rhodium silicide/InGaP$_{2}$(001) metal-semiconductor junction
functional: r2SCAN with HSE06 band edges
remark: this method failed a lab check: a barrier's change between two contacts on one III–V crystal; this method failed a lab check: a barrier's change between two nitrides or other such compounds on Si or Ge
n-type SBH: 0.89 eV
p-type SBH: 0.84 eV

Cmc21 K2S3(010) on Fm-3m SrO(100)
functional: r2SCAN+rVV10
work of separation (WoS): 0.45 J/m^2
minimum distance across the interface d$_{min}$: 2.69 Å
interfacial dipole: -0.41 eV